Computed values

| formula | symmetry | case | method | remark | result |
|---|---|---|---|---|---|
| F-transfer step from adsorbed CF₃C(O)₂CHC(O)CF₂O to the Cu(111) surface, CF₃C(O)₂CHC(O)CF₂O* → CF₃C(O)₂CHC(O)CFO* + F* | - | - | rev-vdW-DF2 | this method missed its lab check; the saddle is mainly another motion than the bond's breaking | energy barrier for the surface reaction from the adsorbed initial state 0.23 eV |
| the reaction CHNH2* → CHNH* + H* on Si-terminated tetragonal MoSi2(112) | - | - | rev-vdW-DF2 | - | length of the breaking N-H bond in the transition state 1.50 Å; abs(ν_imag) at the TS, rigid slab 1166 cm^-1; net Bader charge of the adsorbate at the transition state -1.54 e; zero-point energy contribution to the forward activation barrier -0.18 eV |
| wurtzite ZnO | - | Zr_Zn, charge state +2, free-carrier scattering neglected, defect concentration 1 × 10²⁰ cm⁻³, directionally averaged | r²SCAN + T-matrix and Boltzmann transport | this method missed its lab check on dopants that give free carriers; the defect's scattering is probably a little low; the change in the bonds probably reaches beyond the atoms calculated | lattice thermal conductivity at room temperature with defect scattering from force-constant changes only 30.0 W/(m·K) |
| a-In-Ga-O (cation ratio In:Ga = 1:2) | - | O atom (neighbours Ga at 1.86 Å (which has 4 O), Ga at 1.91 Å (4 O), Ga at 2.04 Å (4 O); 2.67 Å from the defect) at an O vacancy holding one H (charge 0; as H on metal; the missing O was bonded to 2 In and 1 Ga; nearest metals In at 1.8 Å, Ga at 1.9 Å, In at 2.4 Å, Ga at 3.2 Å and Ga at 3.3 Å) | HSE06 on r²SCAN geometries | not checked against measurements; a learned potential made the glass; it may ionize in a larger cell; this form is never the stable one in HSE06 | contact hyperfine parameter for O-17 -52.3 MHz; principal value of A(¹⁷O) with the smallest magnitude -45.1 MHz; oxygen-17 principal hyperfine parameter A of intermediate magnitude -45.4 MHz; largest-magnitude principal value of the ¹⁷O hyperfine tensor -66.3 MHz |
| bare TiN(100) surface | - | surface Ti atom (bonded to 5 N, and to Cl of the adsorbate; 0.1 Å above the adsorbate-free surface's top heavy atom) beside the adsorbed product of the step HfCl4 → HfCl3* + Cl*, areal coverage of 0.86 per square nanometer | r²SCAN on r²SCAN+rVV10 geometries | the program warned about the relaxation's electronic state; the product may have lower forms | Bader atomic charge q(Ti) in the electronic ground state 1.93 e; q_Bader(Ti) with the core hole (hole charge included) 1.55 e |
| the Si adatom on Si-terminated W5Si3-type W5Si3(110) | - | top atoms shifted to the lowest form found in the cut's own cell | RPBE | the same calculation in r2SCAN missed its lab check on pure metals' adatoms | barrier height for migration along the [001] direction 0.62 eV; E_f + Em, diffusion ∥ [001], stoichiometric, 300 °C 1.47 eV; migration barrier perpendicular to [001] 0.83 eV; activation energy for diffusion perpendicular to [001] (formation + migration), stoichiometric crystal at 300 °C 1.69 eV |
| clean alpha-phase Al₂O₃(0001) substrate after ZrCl₄ adsorption | - | molecular adsorption, coverage 0.73 nm⁻² | RPA+rSE@PBEsol//r²SCAN+rVV10 | not checked against measurements | adsorption energy (negative if bound) -4.37 eV |
| AlB2-type HfB2 | P6/mmm | r2SCAN structure | r²SCAN + SOC | - | ballistic conductance per unit area across the (0001) plane 0.309 ×10¹⁵ S/m²; ballistic conductance per unit area across the (10-10) plane 0.335 ×10¹⁵ S/m²; ballistic conductance per unit area across the (11-20) plane 0.336 ×10¹⁵ S/m²; ballistic conductance per unit area across the (10-11) plane 0.333 ×10¹⁵ S/m² |
| β-Si₃N₄ | P6₃/m | C_Si–P_Si center, energetically preferred configuration in each charge state | r2SCAN | the supercell may bias an open shell's anisotropy; not checked against measurements | algebraically smallest eigenvalue of Pij, the elastic dipole tensor, in the 0 charge state (positive if the crystal expands) -18.7 eV; intermediate eigenvalue of the elastic dipole tensor in charge state 0 (positive for lattice expansion) -15.3 eV; largest principal value of the elastic dipole tensor in charge state 0 (positive for lattice expansion) 0.9 eV |
| gas-phase reaction [GaCl2(NMe2)]2 → 2 GaCl2(NMe2) | - | - | a collision-limit estimate on PBE0-D3(BJ) | not checked against measurements | upper-limit estimate of log10(k∞ / s⁻¹) at T = 200 °C -4.9; upper-limit estimate of log10(k∞ / s⁻¹) at T = 300 °C -0.5; upper-limit estimate of log10(k∞ / s⁻¹) at T = 400 °C 2.6 |
| wurtzite GaN | P63mc | Ge on Ga's site next to interstitial H, in its lowest form at each charge | HSE06 | not checked against measurements | algebraically smallest eigenvalue of Pij, the elastic dipole tensor, in the 0 charge state (positive if the crystal expands) -0.3 eV; intermediate eigenvalue of the elastic dipole tensor in charge state 0 (positive for lattice expansion) 2.3 eV; largest principal value of the elastic dipole tensor in charge state 0 (positive for lattice expansion) 4.7 eV |
| gaseous ReO2H | - | name: hydridodioxorhenium | ωB97M-V//ωB97X-D3(BJ) | the singlet is spin-contaminated, so the true gap may differ much; a ground state's spin is unsure | electronic energy difference (singlet minus triplet) 0.12 eV |
| untwisted double-layer WSe₂ with staggered AbA BcB stacking order | - | biaxial strain of -4%, stacking sequence read from the bottom up, capital letters denote anions | rev-vdW-DF2 with spin-orbit coupling | not checked against measurements | energy difference between the two topmost valence bands at K 45 meV; atom-averaged electrostatic potential of the upper layer minus that of the lower layer -33.8 mV |
| amorphous form of InGaZnO₄ | - | In atom (bonded to 5 O and 1 H; to 5 O without the defect; 2.08 Å from the defect) at interstitial H (charge -1; as H on metal; nearest metals In at 2.1 Å, In at 2.1 Å, Zn at 2.7 Å, Ga at 2.7 Å and In at 2.7 Å) | HSE06 on r²SCAN geometries | such values missed their lab check, which had only other elements; a learned potential made the glass; usually not the lowest form at this charge; the sign means little, as η is near 1 | C_Q(¹¹⁵In) -196 MHz |
| WSi₂ (tungsten silicide) | I4/mmm | Mo impurity, rich limits from the elemental reference phases or the onset of spontaneous vacancy formation, neglecting secondary compound phases | r2SCAN | this method missed its lab check; may not be converged with the cell's size; this route is in doubt | equilibrium Ea for W-vacancy-assisted diffusion from the ground-state site, W-rich 10.42 eV; equilibrium activation energy Q for diffusion via W vacancies in the Si-rich limit, measured from its lowest-energy site 9.49 eV |
| alpha-quartz SiO₂ | P3₂21 | Naᵢ, total magnetic moment 0 μB for q = +1 and 1 μB for q = 0 | DD-r²SCAN | one charge is never the lowest (negative U); one vibration describes it poorly; from an extrapolated curve; such barriers missed their lab check, and real ones can be far lower | classical activation energy for electron capture at charge +1, from the CC diagram 0.42 eV; activation barrier for capture of an electron at charge +1, Marcus model 0.35 eV; activation barrier for capture of a hole at charge 0, Marcus model 2.23 eV |
| gas-phase dissociative ionization e⁻ + WF5(OtBu) → WF5 + OtBu⁺ (rearranged) + 2 e⁻ | - | - | PBE0-D3(BJ)//ωB97X-D3(BJ) | not checked against measurements | 0 K thermochemical threshold energy 9.93 eV |
| electron-induced loss of a singly charged chlorine cation from gas-phase MoO₂Cl₂ leaving neutral MoO₂Cl and 2 free electrons | - | - | B2GP-PLYP-D3(BJ)//ωB97X-D3(BJ) | not checked against measurements | 0 K thermochemical threshold energy 17.25 eV |
| Li₈Pb₃ intermetallic | R-3m | relaxed using the r2SCAN functional | LAK | - | ρ₀λ product along a (constant mean free path approximation) 19.3 ×10⁻¹⁶ Ω m²; ρ₀λ product along c (constant mean free path approximation) 45.0 ×10⁻¹⁶ Ω m²; ρ0λ from the directionally averaged conductivity in the constant-mean-free-path approximation 23.9 ×10⁻¹⁶ Ω m² |
| diamond cubic Si | Fd-3m | Ge_Si–Hᵢ center, charge 0, spin 1/2, about C3v symmetry, nucleus: Si with 4 Si at 2.33 to 2.36 Å, 3.52 Å from the atom with the most spin, mean of 3 alike | PBEsol on HSE06 geometries | this charge is never the stable one; probably depends on the cell's size | ∫(ρ↑ − ρ↓) dV over the atom's Voronoi cell 0.014 electrons |
| a-In-Ga-O (cation ratio In:Ga = 1:1) | - | O atom (bonded to 2 In and 1 Ga at 1.90 to 2.14 Å), pristine, quenched model 2 | LAK on r²SCAN geometries | such values missed their lab check; a learned potential made the glass | ¹⁷O quadrupole coupling constant (C_Q) 5.61 MHz |
| SiHCl3 adsorbed on Co/Si-terminated CoSi2(110) | - | - | detailed balance with unit sticking on rev-vdW-DF2 | this method missed its lab check on binding energies; some starts fell apart, so it may be short-lived | log10 of the rate constant for desorption in s⁻¹ at 200 °C 12.1; log10 of the rate constant for desorption in s⁻¹ at 300 °C 12.7; log10 of the rate constant for desorption in s⁻¹ at 400 °C 13.1 |
| gaseous CrO2HEt | - | name: ethylhydridodioxochromium | CCSD(T)//ωB97X-D3(BJ) | not checked against measurements | vertical ionization energy 10.51 eV; AEA (anion rearranges) 2.35 eV |
| CH₃CCH₃(a) → CH₃CCH₂(a) + H(a) on the Si-terminated (111) face of TiSi₂, Strukturbericht C54 | - | - | optB88-vdW//rev-vdW-DF2 | not checked against measurements | energy change of the surface reaction, each species adsorbed on its own -0.23 eV |